Computed values

[DFT-r2SCAN] Ti2Ta2C3 (C2/m): mean distance from the Ti site to its 4 nearest neighbours = 2.129 Å